DFT (r2SCAN) predicts that tetragonal Rh4Cu3Sb [I4/mmm, #139] has an elastic constant (C11) of 337 GPa, an elastic constant (C12) of 93.2 GPa, an elastic constant (C13) of 186 GPa, an elastic constant (C33) of 257 GPa, an elastic constant (C44) of 106 GPa and an elastic constant (C66) of 15.1 GPa.
DFT (r2SCAN) predicts that monoclinic Na2Cu2TeO6 [C2/m, #12] has a shear modulus of 46.6 GPa, a Young's modulus of 116 GPa, a Poisson ratio of 0.25, a density of 4.88 g/cm³, a hydrostatic bulk modulus of 68.9 GPa and a universal anisotropy index of 1.2.
DFT (r2SCAN) predicts that orthorhombic SrMg2Ir [Cmcm, #63] has an interband ε2 (3 eV) of 10 and an interband ε2 (5 eV) of 3.1.
DFT (r2SCAN) predicts that hexagonal CePd2Zn3 [P6/mmm, #191] has a width of hyperbolic range of 0.00 eV and a mean interband ε2 from 800 to 2500 nm of 30.
DFT (r2SCAN) predicts that triclinic CaAg(SO4)2 [P-1, #2] has a magnetic moment of 0.00 μB/atom.
DFT (r2SCAN) predicts that monoclinic Ra5AmO6 [C2/m, #12] has a magnetic moment of 0.00 μB/atom.
r²SCAN+U predicts that trigonal Mn13FeSi2O22 [P-3m1, #164] has a nearest neighbours (Si–O) of 1.62 Å, a nearest neighbours (Mn–O) of 1.89 Å and a nearest neighbours (Fe–O) of 2.11 Å.
r²SCAN+rVV10 predicts that monoclinic Zr2AsSe6 [C2/m, #12] has an electrons per atom (filled shells, Zr 4d) of 2.7, an electrons per atom (filled shells, As 4s) of 1.8, a band centre from the Fermi level (filled shells, As 4s) of -10.53 eV, an electrons per atom (filled shells, As 4p) of 2.7, an electrons per atom (filled shells, Se 4p) of 4.4 and a band centre from the Fermi level (filled shells, Se 4p) of -2.20 eV.
DFT (r2SCAN) predicts that cubic VCrFe6 [Pm-3, #200] has a field gradient Vzz (V) of 0.00 ×10²¹ V/m², a field gradient Vzz (Cr) of 0.00 ×10²¹ V/m², a field gradient Vzz (Fe) of -4.19 ×10²¹ V/m² and a field gradient's asymmetry (Fe) of 0.35.
DFT (r2SCAN) gives trigonal HfTaCAs [P-3m1, #164] a volume of 14.9 Å³/atom.
r²SCAN+U predicts that monoclinic YCoFeO5 [P21/c, #14] has a shear modulus of 85.1 GPa, a Young's modulus of 221 GPa, a Poisson ratio of 0.30, a density of 5.41 g/cm³, a hydrostatic bulk modulus of 181 GPa and a universal anisotropy index of 0.27.
r²SCAN+rVV10 shifted to the HSE06 gap gives CsPuSnSe3 [P21/m] a calculated onset above band gap of 0.37 eV, an onset of direct absorption at 10 per μm of 2.88 eV, a direct absorption at 589 nm of 4.0 per μm and an efficiency of an ideal solar cell 0.5 μm thick by direct absorption of 22.2 %.